* TaNbS4 (space group Cm, No. 8), sheet, 2 layers thick: PBE+D3(BJ) near-Fermi-level density of states (DOS, window half-width ≈ 0.2 eV) 0.751 states/eV per atom
* HfTiSn2S8 (space group C2/m, No. 12): r2SCAN calculated bandgap energy 0.4 eV
* TiO2 (space group P3121), (10-11) surface, 3.9 Å film: PBE ionization potential (IP) 7.4 eV [measured: TiO2 (phase not stated): ionisation energy = 7.3 eV]
* Fe2CoNiB2 (space group Fmm2, No. 42), (110) facet, 5.3 Å slab: LDA calculated bandgap energy 0.0 eV
* orthorhombic ZnGeN2 (space group Pna21), (100) surface, 8.3 Å film: PBE CBM depth below vacuum 4.4 eV
* CoNiSe4 (space group P2/m, No. 10): PBEsol shortest nearest-neighbor distance 2.352 Å
* Si2GeC (space group P-4m2): GFN1-xTB (tight binding) V/N 16 A^3/atom
* MoN (space group P63/mmc), Ti substituting for Mo (site 1 of 2), under -0.8% of biaxial strain in the (0001) plane, 1 in 16: PET-OMat-S (machine-learned potential) substitution energy E_sub -3.0 eV
* alpha-SnO, sheet, 1L: SevenNet-l3i5 (machine-learned potential) (remark: doubtful: it includes the strain energy of another functional's geometry) formation energy from the elements -1.3 eV/atom
* CaAu2Cd (space group Fm-3m, No. 225): PBEsol V/N 20 A^3/atom
* zinc-blende BN, (110) facet, 9.0 Å slab: HSE06@PBE ionization potential (IP) 7.6 eV
* GaAlP2 (space group P3m1, No. 156), (11-20) facet, 5.7 Å slab: PET-OMat-S (machine-learned potential) E_surf 0.8 J/m²